{"formula": "TiMoTc2", "sg": "Fm-3m", "xc": "r2SCAN", "bulk modulus [GPa]": 262}
{"formula": "HfFeSi", "sg": "Pnma", "case": "spin polarization neglected", "xc": "r2SCAN", "volume [Å³/atom]": 14.3}
{"formula": "Si3O3(PO4)2", "sg": "P-1", "xc": "r2SCAN+rVV10", "calculated band gap [eV]": 6.38}
{"formula": "Na2Sc4S5", "sg": "P-3m1", "xc": "r2SCAN+rVV10", "volume [Å³/atom]": 20.2}
{"formula": "ilmenite cadmium metastannate", "xc": "r2SCAN", "density [g/cm³]": 7.13, "energy above competing phases [meV/atom]": 1, "cohesive energy [eV/atom]": 4.21, "measured": "CdSnO3 (perovskite type, Pnma): density = 7.615 g/cm³ (X-ray cell volume)"}
{"formula": "MgAl4As4S", "sg": "R3m", "xc": "r2SCAN", "density [g/cm³]": 3.37, "energy above competing phases [meV/atom]": 26, "cohesive energy [eV/atom]": 3.86}
{"formula": "MnSb2O6", "sg": "P321", "xc": "r2SCAN+U", "density [g/cm³]": 6.13, "energy above competing phases [meV/atom]": -39}
{"formula": "wurtzite magnesium selenide", "sg": "P6_3mc", "xc": "TDDFT on the F centre (PBE0, in an embedded cluster)", "mean energy of the F centre's absorption band by TDDFT [eV]": 2.75, "photon energy of the lowest part of the F centre's band by TDDFT [eV]": 2.58, "splitting of the F centre's band by TDDFT [eV]": 0.52}